Simulation summary

reaction Rh(cod)(Cp)* → Rh(cyclo[CCHCHCHCH])(cod)* + H* on Rh(111) precovered with 7.6 CO per nm², 1.57 nm² cell, cod: 1,5-cyclooctadiene | harmonic transition-state theory on r2SCAN+rVV10//rev-vdW-DF2 (remark: the same calculation in rev-vdW-DF2 missed its lab check on clean surfaces' barriers; the slab's lower magnetic state isn't used; may be too fast, as any rise to the separated fragments isn't counted) | log10 of the forward rate constant in s⁻¹ at 200 °C 4.2 | log10 of the forward rate constant in s⁻¹ at 300 °C 5.9 | log10 of the forward rate constant in s⁻¹ at 400 °C 7.1
the reaction Hf(NH)F4* → Hf(NH)F3* + F* on Hf/N-terminated HfN(100) | harmonic transition-state theory on rev-vdW-DF2 (remark: this method missed its lab check on barriers) | log10 of the forward rate constant in s⁻¹ at 200 °C -0.5 | log10 of the forward rate constant in s⁻¹ at 300 °C 1.9 | log10 of the forward rate constant in s⁻¹ at 400 °C 3.5 | log10 of the site-normalized backward rate constant in s⁻¹ at unit coverages, 300 °C 5.9
the reaction Ni(acac)2* → Ni(acac)* + acac* on Ni/Si-terminated NiSi(111) precovered with 3.9 CH3 per nm², 1.54 nm² cell, acac: acetylacetonate | harmonic transition-state theory on r2SCAN+rVV10//rev-vdW-DF2 (remark: the same calculation in rev-vdW-DF2 missed its lab check on clean surfaces' barriers; the path may rise further; a lower path may have been missed; only an estimate, as no saddle converged; may be too fast, as any rise to the separated fragments isn't counted; DFT didn't follow the whole path) | log10 of the forward rate constant in s⁻¹ at 200 °C 12.7 | log10 of the forward rate constant in s⁻¹ at 300 °C 12.8 | log10 of the forward rate constant in s⁻¹ at 400 °C 12.9
elementary step SiH₂Cl₂* → SiH₂Cl* + Cl* on the Si termination of Mo₃Si(110) at 14.8 nm⁻² F precoverage, A = 1.35 nm² | harmonic transition-state theory on RPBE//rev-vdW-DF2 (remark: the surface itself rearranges; the layer rearranges into a lower form than its reference; it may split as it lands; the layer has a lower arrangement that the search missed; counts from the reactant's rearranged layer; the top may be too high, as its layer is in a higher form than the reactant's; may include a further rebuilding of the surface; the reactant is unbound in this method, so this means little) | log10 of the forward rate constant in s⁻¹ at 200 °C -25.0 | log10 of the forward rate constant in s⁻¹ at 300 °C -18.6 | log10 of the forward rate constant in s⁻¹ at 400 °C -14.1
reaction MoH2Cp2* → MoHCp2* + H* on Si-terminated tetragonal MoSi2(112) precovered with 3.0 (Cp) per nm², A = 1.65 nm² | harmonic transition-state theory on optB88-vdW//rev-vdW-DF2 (remark: the same calculation in rev-vdW-DF2 missed its lab check on clean surfaces' barriers; the search may have missed a lower arrangement of the layer; may be too fast, as any rise to the separated fragments isn't counted) | log10 of the forward rate constant in s⁻¹ at 200 °C 5.7 | log10 of the forward rate constant in s⁻¹ at 300 °C 7.0 | log10 of the forward rate constant in s⁻¹ at 400 °C 7.9
SiI₃N(C(CH₃)(NCH₃))(CH₃)* → SiI₂N(C(CH₃)(NCH₃))(CH₃)* + I* on the Co/Si-terminated CoSi₂(110) surface | harmonic transition-state theory on r2SCAN+rVV10//rev-vdW-DF2 (remark: the same calculation in rev-vdW-DF2 missed its lab check on barriers; a lower, chelated state may have been missed; the saddle has no imaginary mode on a rigid slab; DFT didn't follow the whole path) | log10 of the forward rate constant in s⁻¹ at 200 °C 12.2 | log10 of the forward rate constant in s⁻¹ at 300 °C 12.2 | log10 of the forward rate constant in s⁻¹ at 400 °C 12.2
*BH₃ → *BH₂ + *H on Mo(321) predosed with iodine to 6.3 atoms nm⁻², A = 1.11 nm² | harmonic transition-state theory on r2SCAN+rVV10//rev-vdW-DF2 (remark: the same calculation in rev-vdW-DF2 missed its lab check on clean surfaces' barriers) | log10 of the forward rate constant in s⁻¹ at 200 °C 11.6 | log10 of the forward rate constant in s⁻¹ at 300 °C 11.9 | log10 of the forward rate constant in s⁻¹ at 400 °C 12.1 | log10 of the site-normalized backward rate constant in s⁻¹ at unit coverages, 300 °C 6.1
reaction Si2H6* → 2 SiH3* on Ru(10-15) precovered with 2.4 Me-amd per nm², 1.69 nm² cell, Me-amd: N,N'-dimethylacetamidinate | harmonic transition-state theory on r2SCAN+rVV10//rev-vdW-DF2 (remark: the same calculation in rev-vdW-DF2 missed its lab check on clean surfaces' barriers; an adsorbate has partly split; an adsorbed state may be short-lived; it may split as it lands; the barrier may be far too high, as the path may not begin at the reactant's lowest pose; only an estimate, as no saddle converged) | log10 of the forward rate constant in s⁻¹ at 200 °C 6.0 | log10 of the forward rate constant in s⁻¹ at 300 °C 7.2 | log10 of the forward rate constant in s⁻¹ at 400 °C 8.0
the reaction Cu(hfac)2* + H* → Cu(hfac)* + Hhfac* on Al/Cu-terminated θ-CuAl2(101), Hhfac: hexafluoroacetylacetone (enol), hfac: hexafluoroacetylacetonate | harmonic transition-state theory on r2SCAN+rVV10//rev-vdW-DF2 (remark: the same calculation in rev-vdW-DF2 missed its lab check on barriers; a bond is so stretched that an adsorbate may be little more than its pieces; the barrier may be far too high, as the path may not begin at the reactant's lowest pose; only an estimate, as no saddle converged) | log₁₀(k1/s⁻¹), forward step, per site with θ = 1 for each adsorbed reactant, T = 200 °C -2.8 | log₁₀(k1/s⁻¹), forward step, per site with θ = 1 for each adsorbed reactant, T = 300 °C 0.1 | log₁₀(k1/s⁻¹), forward step, per site with θ = 1 for each adsorbed reactant, T = 400 °C 2.1
the reaction TiCp2* + H* → Ti(Cp)* + CpH* on Si-terminated C49-TiSi2(021) (axes a < c < b) | harmonic transition-state theory on rev-vdW-DF2 (remark: this method missed its lab check on barriers; the surface itself rearranges; the saddle is only one stage's, and another may be higher; DFT didn't follow the whole path) | log₁₀(k1/s⁻¹), forward step, per site with θ = 1 for each adsorbed reactant, T = 200 °C 2.4 | log₁₀(k1/s⁻¹), forward step, per site with θ = 1 for each adsorbed reactant, T = 300 °C 4.2 | log₁₀(k1/s⁻¹), forward step, per site with θ = 1 for each adsorbed reactant, T = 400 °C 5.5
dissociation of AlH(CH₃)₂* into AlH(CH₃)* and CH₃* on the Al-terminated Al₃Ta(110) slab precovered by CH₃ at 8.6 per nm², A = 1.4 nm² | harmonic transition-state theory on rev-vdW-DF2 (remark: this method missed its lab check on clean surfaces' barriers; an adsorbed state may be short-lived; the layer has a lower arrangement that the search missed; the surface itself rearranges; the layer rearranges into a higher form than its reference, and a lower one may exist; only an estimate, as no saddle converged; may be too fast, as any rise to the separated fragments isn't counted; a reactant or product has no intact minimum) | log10 of the forward rate constant in s⁻¹ at 200 °C 3.1 | log10 of the forward rate constant in s⁻¹ at 300 °C 4.2 | log10 of the forward rate constant in s⁻¹ at 400 °C 5.0
reaction Al(CH₃)₃* → Al(CH₃)₂* + CH₃* on Al/Ni-terminated NiAl(110) precovered with 3.2 PF₃ per nm², A = 0.94 nm² | harmonic transition-state theory on RPBE//rev-vdW-DF2 (remark: it may split as it lands; the reactant is unbound in this method, so this means little) | log10 of the forward rate constant in s⁻¹ at 200 °C 11.3 | log10 of the forward rate constant in s⁻¹ at 300 °C 11.5 | log10 of the forward rate constant in s⁻¹ at 400 °C 11.7